When the reaction OH* + AcOH → OAc* + H2O (AcOH = acetic acid) on methylated amorphous SiO2 as a model for SiOCH, with 2.8 Si–CH3 nm⁻² and 1.4 OH nm⁻² (1.45 nm² periodic slab, gas held at 10 Pa) is calculated with transition-state theory on rev-vdW-DF2//r2SCAN+rVV10 (remark: this method missed its lab check on sticking probabilities; a lower, reacted state exists; one patch of a glass that a learned potential made; the slab may have a lower form), the log10(r_net / s⁻¹) per site at 150 °C, competing reactions neglected is -1.7, the log10(r_net / s⁻¹) per site at 250 °C, competing reactions neglected is -1.6, the log10(r_net / s⁻¹) per site at 350 °C, competing reactions neglected is -1.5 and the log10(r_net / s⁻¹) per site at 450 °C, competing reactions neglected is -1.5.